DFT results

Q: What does rev-vdW-DF2 give for trimethylgallium (TMGa) on clean W(110) (coverage 0.88 per nm², reacted: split into GaCH3 (on W) and 2 × CH3 (on W), 2 Ga-C bonds opened) (remark: the same calculation in r2SCAN+rVV10 missed its lab check; other products may be lower)?
A: The reactive adsorption energy from the gas (negative if exothermic) is -3.68 eV.

Task: estimate the ωB97M-V//r2SCAN+rVV10 result for HCl adsorbed on bare Ge(100), with buckled dimers (p(2×2)) (coverage 0.78 per nm², reacted: split into Cl (on Ge) and H (on Ge), 1 Cl-H bond opened) (remark: the same calculation in r2SCAN+rVV10 missed its lab check; other products may be lower).
Answer: reactive adsorption energy from the gas (negative if exothermic) -2.05 eV

Task: estimate the rev-vdW-DF2//r2SCAN+rVV10 result for tBuCOOH adsorbed on hydroxylated monoclinic ZrO2(-111), with 4.5 bridging OH per nm² (coverage 0.75 per nm², reacted: split into C5H9O2 (on Zr) and H (on O), 1 O-H bond opened) (remark: not checked against measurements; other products may be lower).
Answer: reactive adsorption energy from the gas (negative if exothermic) -1.57 eV

Q: What does ωB97M-V//r2SCAN+rVV10 give for In(NMe2)3 adsorbed on α-cristobalite SiO2(101) with 4.9 single silanols per nm² (coverage 0.61 per nm², reacted: InC6H20N3 (with H2 from the surface, on O)) (remark: the same calculation in r2SCAN+rVV10 missed its lab check; counts from the monomer, though the vapour can be largely dimers)?
A: The reactive adsorption energy from the gas (negative if exothermic) is -3.80 eV.

Q: What does r2SCAN+rVV10 give for H2S adsorbed on OH-terminated amorphous InGaZnO4 (6.9 OH nm⁻²) (coverage 0.86 per nm², reacted: split into SH (on Zn) and H (on O), 1 S-H bond opened) (remark: not checked against measurements; one small patch, and a learned potential made the glass; the surface is metastable, as it has a lower form; other products may be lower)?
A: The reactive adsorption energy from the gas (negative if exothermic) is -1.23 eV.

Task: estimate the r2SCAN+rVV10 result for adsorbed F2 on clean MgO(100) (coverage 0.71 per nm², reacted: split into 2 × F (on Mg), 1 F-F bond opened) (remark: not checked against measurements).
Answer: reactive adsorption energy from the gas (negative if exothermic) -4.34 eV

Q: What does HSE06-D3//r2SCAN+rVV10 give for trifluoroacetylacetone (enol) adsorbed on Si(100)-(2×1), with one OH and one H on each dimer, and every OH on the same side of the row (coverage 0.85 per nm², reacted: 1 of its O on 1 Si, 1 of its C on 1 Si, inserted into a surface bond, and in the surface 1 Si-Si bond opened) (remark: not checked against measurements; other products may be lower)?
A: The reactive adsorption energy from the gas (negative if exothermic) is -1.18 eV.

Q: What does HSE06-D3//r2SCAN+rVV10 give for HCl adsorbed on bare 4H-SiC(11-20) (coverage 0.93 per nm², reacted: split into Cl (on Si) and H (on C), 1 Cl-H bond opened) (remark: the same calculation in r2SCAN+rVV10 missed its lab check; other products may be lower)?
A: The reactive adsorption energy from the gas (negative if exothermic) is -3.37 eV.

Task: estimate the vdW-DF2 result for HF on a (2×2)-O overlayer at fcc hollows on Ir(111), θ_O = 1/4 ML (coverage 0.98 per nm², reacted: split into F (on Ir) and H (on O), 1 F-H bond opened) (remark: not checked against measurements; other products may be lower).
Answer: reactive adsorption energy from the gas (negative if exothermic) -0.25 eV

Task: estimate the RPBE-D3//r2SCAN+rVV10 result for CF2 adsorbed on fluorinated bixbyite In2O3(111) with 3.4 bridging F per nm² (coverage 0.56 per nm², reacted: split into CF (on O) and F (on In), 1 C-F bond opened) (remark: not checked against measurements; electrons probably enter the slab's conduction band, so it's sensitive to the cell and method; other products may be lower).
Answer: reactive adsorption energy from the gas (negative if exothermic) -2.63 eV

Task: estimate the rev-vdW-DF2 result for the SiCl4 adsorption complex on clean Ni(100) (coverage 1.04 per nm², reacted: split into SiCl (on Ni) and 3 × Cl (on Ni), 3 Si-Cl bonds opened) (remark: the same calculation in r2SCAN+rVV10 missed its lab check; other products may be lower).
Answer: reactive adsorption energy from the gas (negative if exothermic) -4.52 eV

Q: What does vdW-DF2 give for SiH2(NHtBu)2 adsorbed on TiN(111), with a full layer of O in the places of the next N (coverage 0.68 per nm², reacted: its Si on 1 O, rearranged, and in the adsorbate 1 Si-H bond opened and 1 N-H bond formed) (remark: not checked against measurements; an idealized termination; other products may be lower)?
A: The reactive adsorption energy from the gas (negative if exothermic) is -1.93 eV.

Task: estimate the rev-vdW-DF2//r2SCAN+rVV10 result for XeF2 adsorbed on bare InP(110) (coverage 0.68 per nm², reacted: split into Xe (unbound), F (on P) and F (on In), 2 Xe-F bonds opened) (remark: the same calculation in r2SCAN+rVV10 missed its lab check; other products may be lower).
Answer: reactive adsorption energy from the gas (negative if exothermic) -4.67 eV

Q: What does r2SCAN+rVV10 give for Sn(NMe2)4 adsorbed on hydroxylated monoclinic HfO2(-111), with 2.3 terminal OH, 2.3 bridging OH and 2.3 H2O per nm² (coverage 0.76 per nm², reacted: SnC8H25N4 (with H from the surface, on Hf and O)) (remark: not checked against measurements; other products may be lower)?
A: The reactive adsorption energy from the gas (negative if exothermic) is -2.80 eV.

Q: What does rev-vdW-DF2 give for HCHO adsorbed on Ru(0001) precovered with 1 ML H in fcc hollows (coverage 0.99 per nm², reacted: CH3O (with H from the surface, on Ru)) (remark: not checked against measurements; other products may be lower)?
A: The reactive adsorption energy from the gas (negative if exothermic) is -1.10 eV.

Q: What does vdW-DF2 give for SiH4 adsorbed on the clean Si-Co-Si-terminated CoSi2(111) surface (coverage 0.91 per nm², reacted: split into SiH3 (on Co) and H (on Co and Si), 1 Si-H bond opened) (remark: not checked against measurements; other products may be lower)?
A: The reactive adsorption energy from the gas (negative if exothermic) is -0.47 eV.